Computed values

| Formula | Space group | System | Theory | Remark | Result |
|---|---|---|---|---|---|
| monoclinic In<sub>3</sub>TiSn<sub>2</sub>O<sub>6</sub> | C2/m, No. 12 | C2/m-ordered, unlike-pair fraction 67% | DFT-r2SCAN | - | near-Fermi-level density of states (DOS, window half-width ≈ 0.4 eV) 0.164 states/eV per atom; largest single-site spin moment (m<sub>max</sub>) 0.635 μ_B |
| tetragonal CrPd<sub>5</sub>Cu<sub>2</sub> | I4/mmm, No. 139 | - | DFT-HSE06 | not the ground state; doubtful: the cell isn't fully relaxed | near-Fermi-level density of states (DOS, window half-width ≈ 0.2 eV) 0.389 states/eV per atom; degree of spin polarisation around E<sub>F</sub> 41.96 %; largest single-site spin moment (m<sub>max</sub>) 3.632 μ_B |